Tl3Cs2I2Br3 (space group C2/m, no. 12); LDA; calculated band-gap energy: 2.20 eV
Sn2O3H2 (space group R-3); GW (G0W0 from PBEsol); calculated direct band gap: 4.008 eV; median energy of optical excitations: 10.39 eV
hcp Cu (space group P63/mmc); PBEsol; wavenumber of the lowest-lying optical phonon at the Brillouin zone centre (negative if imaginary): 112.1 cm-1
RhCrNb2 (space group P4/mmm, no. 123); r²SCAN; electronic density of states near the Fermi level (within about 0.2 eV): 0.717 states/eV per atom; average v_F: 3.859 10⁵ m/s